Computed values

crystal & space group & theory & remark & top zone-centre optical mode [cm⁻¹] \\
\hline
Zr3GeO8 & I-42m, #121 & r²SCAN & without LO-TO splitting & 763 \\
Sr2RuO5 & Pnma, #62 & r²SCAN & has imaginary modes; without LO-TO splitting & 748 \\
TlAgSnF6 & P312, #149 & r²SCAN & has imaginary modes; without LO-TO splitting & 551 \\
InO2H & Pnnm & r²SCAN & has imaginary modes; without LO-TO splitting & 1486 \\